LiGaSe2 (lithium gallium selenide) (#115); HSE06 hybrid DFT (remark: doubtful); harmonic mean of the directional hole effective masses 0.517 m0
A15 V3Ge (Pm-3n), +2.4% uniaxial strain along [110], other dimensions held; DFT (PBEsol); average DOS within approximately ±0.2 eV of the Fermi level 1.504 states/eV per atom; strain energy Es 5.221 meV/atom; longitudinal stress in uniaxial tension (+) or compression (−) 6.136 GPa
CdSc2S4 (#111), constrained to the CdAl2S4 lattice; r2SCAN meta-GGA (remark: without LO-TO splitting); maximum zone-center phonon frequency (no LO-TO splitting) 416 cm-1
KGaSnS4 (#82), (001) biaxial strain, ε = +1.5%; DFT (PBEsol); theoretical energy band gap 2.36 eV; vs experiment: unstrained KGaSnS4 (cubic, Pa-3): band gap = 2.1 eV
CrIn2SbO8 (#65); SevenNet-0 (machine-learned potential); cell volume per atom 12.3 Å3/atom
SbAsN6 (R3); HSE06 hybrid DFT; electron band mass 1.63 m0
Hf4Se3S5 (#156); DFT-LDA; theoretical energy band gap 0.65 eV
Ca2ZnO3 (#62); r2SCAN+D3(BJ)-ATM; εs 13.8
Sn3AuN (Pm-3m); DFT (PBEsol); polycrystalline shear modulus in the Voigt-Reuss-Hill approximation 10.33 GPa; Hill-averaged Young's modulus 29.46 GPa; elastic stiffness coefficient c11 85.05 GPa; elastic stiffness coefficient c12 56.95 GPa; elastic stiffness coefficient c44 8.39 GPa; Poisson's ratio (Hill) 0.426
ZnPtAl5 (P4/mmm); DFT (PBEsol); lowest ω_opt(Γ) (< 0 if imaginary) 83.87 cm-1; e-ph resistivity at 300 K (I ∥ ab) 12.43 μΩ·cm; c-axis ρe-ph at 300 K 16.32 μΩ·cm; total EPC strength λ 0.658; electronic mean free path at T = 300 K 7.057 nm
InAl5As3Sb3 (#156); DFT (PBEsol) (remark: without LO-TO splitting); maximum zone-center phonon frequency (no LO-TO splitting) 365 cm-1
Sr4Mg2BiAsSb2 (Pm); HLE17; electron band mass 0.39 m0